LiAc2IrO6 in P21/c
functional: DFT-r2SCAN
field gradient Vzz (Li): 0.03 ×10²¹ V/m²
field gradient Vzz (Ac): -14.8 ×10²¹ V/m²
field gradient's asymmetry (Ac): 0.38

V<sub>2</sub>CrSi in P4<sub>2</sub>/mmc
functional: DFT-r2SCAN
field gradient Vzz (V): 3.29 ×10²¹ V/m²
field gradient's asymmetry (V): 0.26
quadrupole coupling size (V): 4.14 MHz
highest NQR line (V): 0.881 MHz
field gradient Vzz (Cr): 1.40 ×10²¹ V/m²
field gradient's asymmetry (Cr): 0.00

MnGaBrCl<sub>4</sub> in C2/m
functional: r2SCAN+U+rVV10
field gradient Vzz (Mn): -3.45 ×10²¹ V/m²
field gradient's asymmetry (Mn): 0.85
quadrupole coupling size (Mn): 27.6 MHz
highest NQR line (Mn): 7.47 MHz
field gradient Vzz (Ga): -5.40 ×10²¹ V/m²
field gradient's asymmetry (Ga): 0.32

KNdSiS4 in P21
functional: r2SCAN+rVV10
field gradient Vzz (K): 0.85 ×10²¹ V/m²
field gradient's asymmetry (K): 0.39
quadrupole coupling size (K): 1.24 MHz
highest NQR line (K): 0.635 MHz
field gradient Vzz (Si): -1.19 ×10²¹ V/m²
field gradient's asymmetry (Si): 0.39

Ra<sub>2</sub>LuReO<sub>6</sub> in Fm-3m
functional: DFT-r2SCAN
field gradient Vzz (O): 4.66 ×10²¹ V/m²
field gradient's asymmetry (O): 0.00
quadrupole coupling size (O): 2.89 MHz
highest NQR line (O): 0.866 MHz

Li<sub>2</sub>FeSiO<sub>4</sub> in P2<sub>1</sub>/c
functional: r2SCAN+U
field gradient Vzz (Fe): 11.8 ×10²¹ V/m²
field gradient's asymmetry (Fe): 0.98
field gradient Vzz (Si): -0.28 ×10²¹ V/m²
field gradient's asymmetry (Si): 0.81

ZnGa<sub>3</sub>Al in P-1
functional: DFT-r2SCAN
field gradient Vzz (Zn): -3.09 ×10²¹ V/m²
field gradient's asymmetry (Zn): 0.53
quadrupole coupling size (Zn): 9.13 MHz
highest NQR line (Zn): 2.61 MHz
field gradient Vzz (Al): -1.75 ×10²¹ V/m²
field gradient's asymmetry (Al): 0.22

C16H14IN5 in P21
functional: r2SCAN+rVV10
field gradient Vzz (I): 108 ×10²¹ V/m²
field gradient's asymmetry (I): 0.05
quadrupole coupling size (I): 1790 MHz
highest NQR line (I): 537 MHz

Fr<sub>2</sub>SnPo<sub>3</sub> in C2/m
functional: r2SCAN+rVV10
field gradient Vzz (Sn): -10.3 ×10²¹ V/m²
field gradient's asymmetry (Sn): 0.72

Cs<sub>3</sub>Ce<sub>2</sub>ZrS<sub>6</sub> in C2/m
functional: r2SCAN+rVV10
field gradient Vzz (Zr): 0.60 ×10²¹ V/m²
field gradient's asymmetry (Zr): 0.82
quadrupole coupling size (Zr): 2.57 MHz
highest NQR line (Zr): 0.701 MHz

AgIn<sub>2</sub>S<sub>4</sub> in Fd-3m
functional: DFT-r2SCAN
field gradient Vzz (Ag): 0.00 ×10²¹ V/m²
field gradient Vzz (In): -1.83 ×10²¹ V/m²
field gradient's asymmetry (In): 0.00
quadrupole coupling size (In): 34.2 MHz
highest NQR line (In): 5.70 MHz
field gradient Vzz (S): 1.55 ×10²¹ V/m²

NiGa2O4 in Imma
functional: r2SCAN+U
field gradient Vzz (Ni): 5.82 ×10²¹ V/m²
field gradient's asymmetry (Ni): 0.06
quadrupole coupling size (Ni): 22.8 MHz
highest NQR line (Ni): 11.4 MHz

Sr<sub>6</sub>Ag<sub>5</sub>Sn in Cmmm
functional: DFT-r2SCAN
field gradient Vzz (Sn): -6.38 ×10²¹ V/m²
field gradient's asymmetry (Sn): 0.59

Ca<sub>3</sub>CrN<sub>4</sub> in Pbca
functional: DFT-r2SCAN
field gradient Vzz (Cr): -1.47 ×10²¹ V/m²
field gradient's asymmetry (Cr): 0.78
quadrupole coupling size (Cr): 5.32 MHz
highest NQR line (Cr): 2.92 MHz

C<sub>16</sub>H<sub>22</sub>Br<sub>6</sub>F<sub>2</sub>N<sub>2</sub>Sn in P-1
functional: r2SCAN+rVV10
field gradient Vzz (N): 1.60 ×10²¹ V/m²
field gradient's asymmetry (N): 0.78
quadrupole coupling size (N): 0.793 MHz
highest NQR line (N): 0.750 MHz
field gradient Vzz (Sn): 2.75 ×10²¹ V/m²
field gradient's asymmetry (Sn): 0.23

PbMnH2Cl8 in C2/m
functional: r2SCAN+U+rVV10
field gradient Vzz (H): 1.33 ×10²¹ V/m²
field gradient's asymmetry (H): 0.08
quadrupole coupling size (H): 0.092 MHz
highest NQR line (H): 0.071 MHz

CsMgPuTe<sub>3</sub> in Cmcm
functional: r2SCAN+rVV10
field gradient Vzz (Cs): 2.30 ×10²¹ V/m²
field gradient's asymmetry (Cs): 0.12
quadrupole coupling size (Cs): 0.190 MHz
highest NQR line (Cs): 0.041 MHz
field gradient Vzz (Mg): -0.95 ×10²¹ V/m²
field gradient's asymmetry (Mg): 0.00

Ru<sub>2</sub>AlGe in Pmma
functional: DFT-r2SCAN
field gradient Vzz (Al): 0.49 ×10²¹ V/m²
field gradient's asymmetry (Al): 0.33
quadrupole coupling size (Al): 1.75 MHz
highest NQR line (Al): 0.513 MHz
field gradient Vzz (Ge): -1.72 ×10²¹ V/m²
field gradient's asymmetry (Ge): 0.15

K<sub>3</sub>GaTe<sub>3</sub> in P2<sub>1</sub>/c
functional: r2SCAN+rVV10
field gradient Vzz (Ga): 4.05 ×10²¹ V/m²
field gradient's asymmetry (Ga): 0.59
quadrupole coupling size (Ga): 16.8 MHz
highest NQR line (Ga): 8.85 MHz

Sr<sub>8</sub>Mg<sub>2</sub>Zn in C2/m
functional: DFT-r2SCAN
field gradient Vzz (Mg): -0.35 ×10²¹ V/m²
field gradient's asymmetry (Mg): 0.77
quadrupole coupling size (Mg): 1.67 MHz
highest NQR line (Mg): 0.459 MHz
field gradient Vzz (Zn): 2.27 ×10²¹ V/m²
field gradient's asymmetry (Zn): 0.96

La<sub>2</sub>Zn<sub>2</sub>I in R-3m
functional: r2SCAN+rVV10
field gradient Vzz (La): 0.16 ×10²¹ V/m²
field gradient's asymmetry (La): 0.00
quadrupole coupling size (La): 0.801 MHz
highest NQR line (La): 0.172 MHz
field gradient Vzz (Zn): 6.43 ×10²¹ V/m²
field gradient's asymmetry (Zn): 0.00

Ba<sub>2</sub>Pd<sub>6</sub>Sb in C2/m
functional: DFT-r2SCAN
field gradient Vzz (Ba): 3.06 ×10²¹ V/m²
field gradient's asymmetry (Ba): 0.06
quadrupole coupling size (Ba): 17.5 MHz
highest NQR line (Ba): 8.74 MHz
field gradient Vzz (Sb): -2.23 ×10²¹ V/m²
field gradient's asymmetry (Sb): 0.72

PHF2 in P212121
functional: r2SCAN+rVV10
field gradient Vzz (P): -19.8 ×10²¹ V/m²
field gradient's asymmetry (P): 0.43
field gradient Vzz (H): 1.55 ×10²¹ V/m²
field gradient's asymmetry (H): 0.03
quadrupole coupling size (H): 0.107 MHz
highest NQR line (H): 0.081 MHz

Mo<sub>2</sub>FeB<sub>2</sub> in Immm
functional: DFT-r2SCAN
field gradient Vzz (Mo): 1.08 ×10²¹ V/m²
field gradient's asymmetry (Mo): 0.87
quadrupole coupling size (Mo): 0.573 MHz
highest NQR line (Mo): 0.155 MHz
field gradient Vzz (Fe): 2.06 ×10²¹ V/m²
field gradient's asymmetry (Fe): 0.33

TiRhGe in Pnma
functional: DFT-r2SCAN
field gradient Vzz (Ti): -1.73 ×10²¹ V/m²
field gradient's asymmetry (Ti): 0.37
quadrupole coupling size (Ti): 10.3 MHz
highest NQR line (Ti): 2.18 MHz
field gradient Vzz (Rh): -2.47 ×10²¹ V/m²
field gradient's asymmetry (Rh): 0.82

Li<sub>3</sub>CeY<sub>2</sub>S<sub>6</sub> in C2/m
functional: DFT-r2SCAN
field gradient Vzz (Y): 1.04 ×10²¹ V/m²
field gradient's asymmetry (Y): 0.04

YInGeS4 in P21
functional: r2SCAN+rVV10
field gradient Vzz (Y): -4.08 ×10²¹ V/m²
field gradient's asymmetry (Y): 0.87
field gradient Vzz (In): -4.86 ×10²¹ V/m²
field gradient's asymmetry (In): 0.68
quadrupole coupling size (In): 90.7 MHz
highest NQR line (In): 14.5 MHz

Ba2Pd6AlAs in R-3m
functional: DFT-r2SCAN
field gradient Vzz (Ba): -5.15 ×10²¹ V/m²
field gradient's asymmetry (Ba): 0.00
quadrupole coupling size (Ba): 29.4 MHz
highest NQR line (Ba): 14.7 MHz
field gradient Vzz (Al): -5.64 ×10²¹ V/m²
field gradient's asymmetry (Al): 0.00

LiMg<sub>3</sub>Zn in Cmcm
functional: DFT-r2SCAN
field gradient Vzz (Li): 0.00 ×10²¹ V/m²
field gradient Vzz (Zn): 1.24 ×10²¹ V/m²
field gradient's asymmetry (Zn): 0.20
quadrupole coupling size (Zn): 3.65 MHz
highest NQR line (Zn): 1.09 MHz

HfCrSi in P4/nmm
functional: DFT-r2SCAN
field gradient Vzz (Hf): -5.80 ×10²¹ V/m²
field gradient's asymmetry (Hf): 0.00
quadrupole coupling size (Hf): 472 MHz
highest NQR line (Hf): 101 MHz
field gradient Vzz (Cr): 0.81 ×10²¹ V/m²
field gradient's asymmetry (Cr): 0.00

Ni<sub>4</sub>IrSn in C2/m
functional: DFT-r2SCAN
field gradient Vzz (Sn): 5.47 ×10²¹ V/m²
field gradient's asymmetry (Sn): 0.04

NaSrCrF6 in P21/c
functional: r2SCAN+U
field gradient Vzz (Na): 1.41 ×10²¹ V/m²
field gradient's asymmetry (Na): 0.51
quadrupole coupling size (Na): 3.54 MHz
highest NQR line (Na): 1.85 MHz
field gradient Vzz (Sr): 5.03 ×10²¹ V/m²
field gradient's asymmetry (Sr): 0.32